Simulation summary

We ran r²SCAN on ScTa2NbC4 (space group P2/m) and found that its mean Bader charge (Sc) is 1.71 e, its mean Bader charge (Ta) is 2.06 e, its mean Bader charge (Nb) is 1.87 e and its mean Bader charge (C) is -1.92 e. We ran r²SCAN+rVV10 on BaCoPuSe3 (space group #63) and found that its mean Bader charge (Ba) is 1.45 e, its mean Bader charge (Co) is 0.45 e, its mean Bader charge (Pu) is 1.64 e and its mean Bader charge (Se) is -1.18 e. We ran r²SCAN on Gd2CoAl4Ge2 (space group I4/mmm) and found that its mean Bader charge (Gd) is 1.36 e, its mean Bader charge (Co) is -4.36 e, its mean Bader charge (Al) is 1.43 e and its mean Bader charge (Ge) is -2.04 e. When CaScSb (space group #129) is calculated with r²SCAN+rVV10, the mean Bader charge (Ca) is 1.35 e, the mean Bader charge (Sc) is 0.86 e and the mean Bader charge (Sb) is -2.21 e. When Na2ZnB2O5 (space group #15) is calculated with r²SCAN, the mean Bader charge (Na) is 0.89 e, the mean Bader charge (Zn) is 1.31 e, the mean Bader charge (B) is 2.41 e and the mean Bader charge (O) is -1.58 e. We ran r²SCAN on Cu3Sn (space group #63) and found that its mean Bader charge (Cu) is -0.07 e and its mean Bader charge (Sn) is 0.22 e. We ran r²SCAN+rVV10 on LaMnSb3 (space group Pbcm) and found that its mean Bader charge (La) is 1.49 e, its mean Bader charge (Mn) is 0.57 e and its mean Bader charge (Sb) is -0.69 e. When CaCu8Sn3 (space group #156) is calculated with r²SCAN, the mean Bader charge (Ca) is 1.31 e, the mean Bader charge (Cu) is -0.20 e and the mean Bader charge (Sn) is 0.09 e. When Sc2Zr3Si4 (space group #14) is calculated with r²SCAN, the mean Bader charge (Sc) is 1.52 e, the mean Bader charge (Zr) is 1.25 e and the mean Bader charge (Si) is -1.70 e. We ran r²SCAN on BaPtAl4Ge2 (space group #166) and found that its mean Bader charge (Ba) is 1.22 e, its mean Bader charge (Pt) is -4.06 e, its mean Bader charge (Al) is 1.84 e and its mean Bader charge (Ge) is -2.25 e. When Y2RhAl3 (space group R-3m) is calculated with r²SCAN, the mean Bader charge (Y) is 1.48 e, the mean Bader charge (Rh) is -2.50 e and the mean Bader charge (Al) is -0.15 e. We ran r²SCAN on Hf4Cr2In5 (space group P2/m) and found that its mean Bader charge (Hf) is 1.04 e, its mean Bader charge (Cr) is -0.71 e and its mean Bader charge (In) is -0.55 e. When Rb2Cr2O7 (space group #2) is calculated with r²SCAN, the mean Bader charge (Rb) is 0.91 e, the mean Bader charge (Cr) is 2.17 e and the mean Bader charge (O) is -0.88 e. We ran r²SCAN+U+rVV10 on C6H10CoO6 (space group C2/c) and found that its mean Bader charge (Co) is 1.49 e, its mean Bader charge (H) is 0.18 e, its mean Bader charge (C) is 0.70 e and its mean Bader charge (O) is -1.25 e. We ran r²SCAN on La2Rh3PdGa4 (space group P-4m2) and found that its mean Bader charge (La) is 1.60 e, its mean Bader charge (Rh) is -1.06 e, its mean Bader charge (Pd) is -0.74 e and its mean Bader charge (Ga) is 0.18 e. We ran r²SCAN on Mg4PtSi2 (space group #166) and found that its mean Bader charge (Mg) is 1.55 e, its mean Bader charge (Pt) is -2.48 e and its mean Bader charge (Si) is -1.87 e. We ran r²SCAN on CrRuRh6 (space group P4/mmm) and found that its mean Bader charge (Cr) is 1.00 e, its mean Bader charge (Ru) is 0.23 e and its mean Bader charge (Rh) is -0.21 e. We ran r²SCAN on Zr3Pd4Sb4 (space group #6) and found that its mean Bader charge (Zr) is 1.56 e, its mean Bader charge (Pd) is -0.67 e and its mean Bader charge (Sb) is -0.49 e. When ZrFeCo (space group #74) is calculated with r²SCAN, the mean Bader charge (Zr) is 1.37 e, the mean Bader charge (Fe) is -0.49 e and the mean Bader charge (Co) is -0.88 e. We ran r²SCAN on Ru4ZnSi3 (space group #123) and found that its mean Bader charge (Ru) is -0.72 e, its mean Bader charge (Zn) is 0.52 e and its mean Bader charge (Si) is 0.78 e. We ran r²SCAN on AcZr2F11 (space group #72) and found that its mean Bader charge (Ac) is 2.56 e, its mean Bader charge (Zr) is 2.92 e and its mean Bader charge (F) is -0.76 e. We ran r²SCAN+U on Ce2Si2O7 (space group P21/c) and found that its mean Bader charge (Ce) is 2.24 e, its mean Bader charge (Si) is 3.31 e and its mean Bader charge (O) is -1.59 e. We ran r²SCAN on Pd2GaTe (space group #14) and found that its mean Bader charge (Pd) is -0.32 e, its mean Bader charge (Ga) is 0.58 e and its mean Bader charge (Te) is 0.07 e. We ran r²SCAN on Hf2Bi (space group #12) and found that its mean Bader charge (Hf) is 0.61 e and its mean Bader charge (Bi) is -1.22 e. When MgPt12In3 (space group #123) is calculated with r²SCAN, the mean Bader charge (Mg) is 1.66 e, the mean Bader charge (Pt) is -0.43 e and the mean Bader charge (In) is 1.15 e. When SrLaPd2As2 (space group #164) is calculated with r²SCAN, the mean Bader charge (Sr) is 1.44 e, the mean Bader charge (La) is 1.68 e, the mean Bader charge (Pd) is -0.63 e and the mean Bader charge (As) is -0.93 e. We ran r²SCAN on Ti4C3P (space group #194) and found that its mean Bader charge (Ti) is 1.72 e, its mean Bader charge (C) is -1.87 e and its mean Bader charge (P) is -1.27 e. We ran r²SCAN on La3Cu8Zn (space group P3m1) and found that its mean Bader charge (La) is 1.21 e, its mean Bader charge (Cu) is -0.44 e and its mean Bader charge (Zn) is -0.11 e. When LaPt2Zn3 (space group P6/mmm) is calculated with r²SCAN, the mean Bader charge (La) is 1.51 e, the mean Bader charge (Pt) is -1.08 e and the mean Bader charge (Zn) is 0.22 e. We ran r²SCAN on PdIn (space group Pm-3m) and found that its mean Bader charge (Pd) is -0.62 e and its mean Bader charge (In) is 0.62 e. When Mg2Pd4Cu2B (space group #139) is calculated with r²SCAN, the mean Bader charge (Mg) is 1.61 e, the mean Bader charge (Pd) is -0.78 e, the mean Bader charge (Cu) is -0.09 e and the mean Bader charge (B) is 0.09 e. We ran r²SCAN on CaLaCuSi3 (space group #69) and found that its mean Bader charge (Ca) is 1.40 e, its mean Bader charge (La) is 1.44 e, its mean Bader charge (Cu) is -0.61 e and its mean Bader charge (Si) is -0.74 e.